[MACE-MPA-0 (machine-learned potential)] rhombohedral Cd2InSbO6 [#146], +2.25% uniaxial strain along [0001]: strain energy per atom = 2.583 meV per atom, uniaxial normal stress (compression negative) = 2.834 GPa
[DFT-r2SCAN] triclinic CdBiAsO5 [#2], +3% biaxial strain in the (001) plane, other dimensions held: strain energy per atom = 9.017 meV per atom, mean in-plane stress (negative in compression) = 3.413 GPa